DFT results

Formula, Symmetry, Theory, net magnetic moment μ [μB/atom]
Ba2YSnO6, Fm-3m, DFT (r2SCAN), 0.1
Fe(CO3)(SO4), P-1, r2SCAN+U+rVV10, 0.0